DFT results

the gas-phase reaction NiCl2(PMe3)2 → NiCl(PMe3)2 + Cl was studied in PBE0-D3(BJ) (remark: a ground state's spin is unsure), where its bond dissociation enthalpy at 298 K equals 324.7 kJ/mol and its reaction entropy at 298 K and 1 bar equals 167 J/(mol K).

Within CCSD(T)//PBE0-D3(BJ), the gas-phase reaction Si(NEtMe)(OMe)3 → Si(OMe)3 + NEtMe (remark: not checked against measurements) is found to have a bond dissociation enthalpy at 298 K of 432.2 kJ/mol.

Within r2SCAN-D4//ωB97X-D3(BJ), the gas-phase ion-pair formation e⁻ + MoCp2F2 → MoCp2F⁺ + F⁻ + e⁻ (remark: not checked against measurements) is found to have a thermochemical threshold energy at 0 K of 6.92 eV.

Within scalar-relativistic Hartree-Fock, an isolated neutral Si–Kr atom pair (lowest-lying state found, measured from the free-atom dissociation limit) (remark: not checked against measurements) is found to have an interaction energy (0.5 Å apart) of 1052.6 eV, an interaction energy (0.6 Å apart) of 596.6 eV, an interaction energy (0.7 Å apart) of 357.2 eV, an interaction energy (0.8 Å apart) of 230.0 eV, an interaction energy (0.9 Å apart) of 156.1 eV and an interaction energy (1 Å apart) of 108.7 eV.

the CuCl + SiH(CH3)3 → CuH + SiCl(CH3)3 ligand-exchange transition state in the gas phase (on the singlet surface) was studied in ωB97X-D3(BJ), where its Cu-Cl distance (breaking bond) equals 2.11 Å, its Cu-Cl Mayer bond order (breaking bond) equals 0.76, its Si-H distance (breaking bond) equals 2.88 Å, its Si-H Mayer bond order (breaking bond) equals 0.06, its Cu-H distance (forming bond) equals 1.49 Å and its Cu-H Mayer bond order (forming bond) equals 0.88.

Vacancy-mediated migration of Mn in TiN in Fm-3m (replacing nitrogen, with a nitrogen-site vacancy as its partner) was studied in RPBE on r2SCAN geometries (remark: not checked against measurements; activation energies built on it missed their lab check), where its migration barrier (in all three dimensions) equals 2.22 eV and its top of the highest hop in which the guest moves (above the lowest guest-vacancy pair) equals 0.37 eV.

Within r2SCAN+rVV10, a wurtzite Al0.67Sc0.33N(0001) thin-film capacitor with its top and bottom Pt(111) electrodes shorted together (8 cation planes thick, ordered alloy with zigzag chains of the rarer cation, at +1% biaxial strain, fcc Pt strained to fit the film, abrupt single-domain model, planes counted from the interface that the polarization points away from) (remark: not checked against measurements) is found to have a mean cation Bader charge in cation plane 7 of 2.23 e and a mean cation Bader charge in cation plane 8 of 2.19 e.

ferroelectric orthorhombic (Pca2_1) Hf0.25Zr0.75O2 with 3.12% uncompensated oxygen vacancies (per O site) (zero external stress, one Zr24Hf8O62 SQS supercell, one domain, index 1 for the long axis and 3 for the polar axis, pointing along P relative to fluorite) was studied in HSE06 hybrid DFT (remark: not checked against measurements), where its piezoelectric constant d33 equals -2.9 pm/V, its piezoelectric constant d31 equals -3.3 pm/V, its piezoelectric constant d32 equals -2.1 pm/V, its piezoelectric constant d15 equals -3.4 pm/V, its piezoelectric constant d24 equals 6.7 pm/V and its piezoelectric constant d33,f of a clamped film (along c) equals -4.50 pm/V.

Within HSE06 ΔSCF on r2SCAN+rVV10 geometries, a surface O atom (bonded to H and 3 Al; donating an H bond to O; 0.1 Å below the adsorbate-free surface's top heavy atom) beside reacted EtCOOH (split into C3H5O2 (on Al) and H (on O)) on bare α-Al2O3(0001) (coverage 0.73 per nm²) (remark: other products may be lower) is found to have a core-level O 1s binding energy (from the vacuum level of the adsorbate-free surface, calibrated to one measured line) of 537.18 eV and a core-level O 1s binding-energy shift (relative to the substrate's own line) of 1.95 eV.

Within B3LYP-D4/C-PCM, the fourth intermediate in the aqueous cleavage of the Si-N bond of SiH2(NH2)-NHSiH3 (a cluster model of hydrogen-rich nitride or polysilazane) by water (helped by H3PO4) (3 further explicit waters, etchant at 1 mol/L, associative path; at this point: adduct) is found to have a Si-N distance (bond to the leaving group) of 1.993 Å.

Within rev-vdW-DF2//r2SCAN+rVV10, the removal of one surface atom as H2O(g) on rearranged form of amorphous Ta2O5 with OH, after adsorbing 6.3 HF per nm² (1.27 nm² cell) (remark: not checked against measurements; a rebuilt layer, which a real surface needn't reach; an upper bound; one patch of a glass that a learned potential made) is found to have a removal energy (at the easiest site found, with any ligands taken from the surface) of 0.87 eV.

the Σ9 (114)[1-10] symmetric tilt grain boundary in bcc Nb was studied in GGA-PBEsol (remark: the same calculation in r2SCAN missed its lab check; a lower structure may exist), where its grain boundary energy equals 1.307 J/m².